Simulation summary

According to r2SCAN meta-GGA, a P atom occupying a N lattice site (site 1 of 2) in Sc2Hf3NbN6 (C2/m, No. 12) (substituted fraction x = 1/18) has a DOS within ~0.4 eV of E_F of 0.259 states/eV per atom.

According to r2SCAN meta-GGA, the neutral Zn vacancy (14-fold site) in ScCu2Zn10 (P-1, No. 2) (supercell of 26 atoms) has an average outward displacement of the defect's nearest neighbors of -0.008 angstrom and a maximum change in position of a host atom of 0.086 angstrom.

At the r2SCAN meta-GGA level, an In atom occupying a Zn lattice site (site 2 of 2) in MgCdZnSe3 (P3m1, No. 156) (substituted fraction x = 1/6) (remark: doubtful: the moment doesn't fit the electron count, so bands are partly filled on this k-mesh) shows a net spin magnetic moment per cell of 0.778 μB and a maximum atom-resolved spin moment of 0.191 μB.

At the GGA-PBEsol level, the (11-20) surface of NaLi2LaP2 (P-3m1) (10.7 Å film) shows a CBM depth below vacuum of 2.8 eV.

At the HSE06 hybrid DFT level, the CdHg3S2Te2(11-20) surface (R3m, No. 160) (film thickness 10.9 Å) shows a VBM depth below vacuum of 5.7 eV.

According to GGA-PBEsol, neutral H at an interstitial site in InAl7PAs7 (Cm, No. 8) (32-atom host supercell, chemical potentials taken from the elemental phases) has a defect formation enthalpy ΔH_f of 1.6 eV.

According to GGA-PBEsol, a slab model of the (110) surface of NiFe (thickness ≈ 10 Å, indexed as {110} in the underlying cubic cell, Mo substituted for the outermost Fe) has a WF of 4.2 eV.

At the HISS level, Hf4PdPtNi2Si4 (Pm, No. 6) shows a hole effective mass m_h* harmonically averaged over directions of 0.476 m0, a G_VRH of 87.44 GPa, an aggregate Young's modulus Y (VRH) of 224.2 GPa, a highest Γ-point phonon frequency of the simulation cell of 345.7 cm⁻¹, a ΔE_mix vs. R3m Hf2PtNiSi2 and R3m Hf2PdNiSi2 of 0.434 meV atom⁻¹ and a ν_VRH of 0.282.

According to r2SCAN meta-GGA, an Ag atom occupying an Au lattice site (14-fold site) in BaAu8Zn4 (C2/m, No. 12) (substituted fraction x = 1/16) has a DOS within ~0.4 eV of E_F of 0.286 states/eV per atom.

At the HISS+SOC level, the Cs2Y2S3Te(11-20) surface (P3m1, No. 156) (film thickness 4.1 Å) shows a CBM depth below vacuum of 1.9 eV.

According to mBEEF, the neutral Pd vacancy (site 2 of 5) in HfPd14Ag (P4/mmm, No. 123) (supercell of 32 atoms) has a DOS within ~0.4 eV of E_F of 1.031 states/eV per atom.

At the HSE06 hybrid DFT level, neutral Au on the Cu site (next to 2 Au, 6 Cu and 4 Ga) in AuCu5Ga2 (I4/mmm, No. 139) (supercell of 32 atoms) shows a DOS within ~0.4 eV of E_F of 0.238 states/eV per atom.

At the r2SCAN meta-GGA level, Co substituting for Cu in Ti3CuAl2 (P2/m) (1 in 4) shows a DOS within ~0.4 eV of E_F of 0.917 states/eV per atom.

At the M06-SX level, Mg4TeSe3 (Pm-3m) shows a calculated energy band gap of 2.3 eV.

According to DFT-LDA, the neutral S vacancy (site 2 of 2) in Pb8S4Se3Te (P-1, No. 2) (32-atom host supercell, chemical potentials taken from the elemental phases) (remark: doubtful: it includes the strain energy of another functional's geometry) has a defect formation enthalpy ΔH_f of 2.6 eV.

According to optPBE-vdW, neutral As on the Sb site in InAl3As3Sb (R3m, No. 160) (32-atom host supercell, chemical potentials taken from the elemental phases) has a defect formation enthalpy ΔH_f of -0.7 eV.